First-principles data

Formula, Space group, Functional, Result, expt.
Nb6AlIn, Pm-3, GGA-PBEsol, mean density of states in a window of roughly ±0.2 eV centred on EF 1.379 states/eV per atom, -
Cu2HgSSnTe3, Cm, BEEF-vdW, mean density of states in a window of roughly ±0.2 eV centred on EF 0.078 states/eV per atom, -
CsCl-type MnRh, -, GGA-PBEsol, mean density of states in a window of roughly ±0.2 eV centred on EF 0.757 states/eV per atom; mean Fermi velocity ⟨vF⟩ 4.191 10⁵ m/s; spin polarisation near the Fermi level 76.01 %; largest atomic spin magnetic moment 3.311 μB, "MnRh (tetragonal CuAu (L1_0) type, P4/mmm): ordered moment 2.3 μB (for Mn, 77 K, neutron diffraction)"
SrNiPb3, I4mm, r²SCAN, mean density of states in a window of roughly ±0.2 eV centred on EF 0.387 states/eV per atom, -